DFT results

DFT (PBE) run on AuCu3-type YSn3 [Pm-3m] (remark: without LO-TO splitting) finished: highest-frequency Γ mode without LO–TO splitting = 142 cm-1
DFT (r2SCAN) run on rhombohedral As2Cu3K3 [R-3m, No. 166], +1.5% biaxial strain in the (0001) plane (remark: doubtful) finished: reciprocal of the direction-averaged inverse hole effective mass = 1.089 m_e
DFT (r2SCAN) run on monoclinic In6Se7 [P21/m, No. 11], -2% uniaxial strain along [100] finished: strain energy = 1.888 meV atom⁻¹, uniaxial stress (tension positive) = -1.139 GPa
PBE+D3 run on calcite-type cadmium carbonate, -3.6% biaxial strain in the (10-10) plane, other dimensions held finished: strain energy = 22.77 meV atom⁻¹, average in-plane stress (σxx + σyy)/2 (tensile > 0) = -9.404 GPa
PBE+U run on Fe3Co3B4O12 [R3] finished: magnetic moment = 0.14 μ_B/atom
PET-MAD-S 1.6 (machine-learned potential) run on orthorhombic ordered AlP0.25As0.75 [Pmm2, No. 25] (remark: without LO-TO splitting) finished: highest-frequency Γ mode without LO–TO splitting = 412 cm-1
rev-vdW-DF2 run on tetragonal ordered Cd0.2Hg0.8Se [I-4m2, No. 119] finished: calculated VBM–CBM gap = 0.00 eV
DFT (PBE) run on orthorhombic Al5NbTi2 [Pmm2, No. 25], -2% biaxial strain in the (100) plane finished: a = 3.980 Å, cell parameter along the b axis = 3.958 Å, unit cell dimension c = 8.024 Å, crystallographic density Dx = 4.250 g/cm^3, average nearest-neighbor distance = 2.748 Å, shortest Al–neighbor distance in the first coordination shell = 2.719 Å
DFT (PBEsol) run on ilmenite cadmium metastannate, -0.5% biaxial strain in the (0001) plane (remark: doubtful) finished: reciprocal of the direction-averaged inverse hole effective mass = 2.396 m_e
DFT (PBEsol) run on CoNiGeSi [P21/m], -4.5% biaxial strain in the (001) plane finished: a = 4.957 Å, cell parameter along the b axis = 3.092 Å, unit cell dimension c = 6.160 Å, crystallographic density Dx = 7.679 g/cm^3, average nearest-neighbor distance = 2.255 Å, shortest Ge–neighbor distance in the first coordination shell = 2.313 Å
DFT (PBE) run on monoclinic Al2Ga3InN6 [Cm, No. 8] finished: reciprocal of the direction-averaged inverse hole effective mass = 0.565 m_e, G_Hill = 95.41 GPa, Young's modulus (Voigt–Reuss–Hill average) = 240.8 GPa, Poisson's ratio from the Hill-averaged bulk and shear moduli = 0.262, Vickers hardness (empirical model) = 14.41 GPa
PBE+D3(BJ) run on trigonal Mo3ReS6Se2 [P3m1, No. 156], +1.5% shear strain between [1-100] and [11-20] finished: calculated VBM–CBM gap = 0.00 eV